Computed values

[RPBE] monoclinic ordered NiGe0.5Si0.5 (P21/m), P = 6 GPa: atomic volume = 12.9 Å³ per atom
[GGA-PBE] orthorhombic WTi3O8 (Cmmm): ΔE_f = -2.72 eV atom⁻¹
[r²SCAN] monoclinic Sc2GaAlO6 (Cm): calculated minimum direct energy gap = 3.442 eV
[RPBE] rhombohedral Lu2WTe6 (R-3), P = 1.5 GPa: DOS near E_F (about ±0.2 eV) = 0.578 states/eV per atom
[GGA-PBE] orthorhombic ordered GaAs0.5Sb0.5 (Pmc21), under uniaxial strain of -1% in the [100] direction: longest As bond length in the first coordination shell = 2.520 Å, mean ε_trans = 0.214 %
[GFN1-xTB (tight binding)] monoclinic ordered Sn0.2Si0.8 (Cm), ε_biax = -0.5% in the (010) plane: atomic volume = 23.4 Å³ per atom
[optB88-vdW] Ca4PBiO (I4mm), +1% biaxial strain in the (100) plane: atomic volume = 24.7 Å³ per atom
[r²SCAN] cubic KGeI3: atomic volume = 40.8 Å³ per atom